DFT results

Calculations on a surface Hf atom (bonded to 6 O, and to Cl of the adsorbate; 1.3 Å below the adsorbate-free surface's top heavy atom) beside reacted HCl (split into Cl (on Hf) and H (on O)) on clean m-HfO2(-111) (coverage 0.76 per nm²) with r²SCAN+rVV10 (remark: other products may be lower) yield a minimum Hf–O bond length of 2.05 angstrom, a longest Hf–O bond length of 2.22 angstrom and a hafnium–chlorine bond distance to the adsorbate of 2.54 angstrom.